First-principles data

r²SCAN+U run on orthorhombic MoO(PO4) in Pnma, no. 62 finished: average Bader charge of Mo = 2.73 e, average Bader charge of P = 3.91 e, average Bader charge of O = -1.33 e